Calculated properties

When amorphous Hf36La26Si26Ti12 oxide is calculated with r²SCAN+rVV10 (remark: a learned potential made the glass), the electronic contribution to the dielectric constant is 3.79 and the static dielectric constant is 17.4.

When amorphous Al0.79Hf0.16Ta0.05O1.63 is calculated with r²SCAN+rVV10 (remark: a learned potential made the glass), the electronic contribution to the dielectric constant is 3.26 and the static dielectric constant is 11.7.

We ran r²SCAN+rVV10 on amorphous S0.71Se0.24Ge0.05 (remark: a learned potential made the glass) and found that its electronic contribution to the dielectric constant is 5.01 and its static dielectric constant is 5.54.

We ran r²SCAN+rVV10 on amorphous Si62Al31B7 oxide (remark: a learned potential made the glass) and found that its electronic contribution to the dielectric constant is 2.23 and its static dielectric constant is 4.44.

We ran r²SCAN+rVV10 on amorphous Al0.62Zr0.24Mg0.14O1.55 (remark: a learned potential made the glass) and found that its electronic contribution to the dielectric constant is 3.29 and its static dielectric constant is 11.4.

When amorphous Ti0.69Nb0.19Hf0.12O2.1 is calculated with r²SCAN+rVV10 (remark: a learned potential made the glass), the electronic contribution to the dielectric constant is 5.36 and the static dielectric constant is 29.0.

We ran r²SCAN+rVV10 on amorphous Se0.55Ge0.28Ga0.17 (remark: a learned potential made the glass) and found that its electronic contribution to the dielectric constant is 9.16 and its static dielectric constant is 18.3.

When amorphous Te0.4Se0.34Ge0.26 is calculated with r²SCAN+rVV10 (remark: a learned potential made the glass), the electronic contribution to the dielectric constant is 9.86 and the static dielectric constant is 15.6.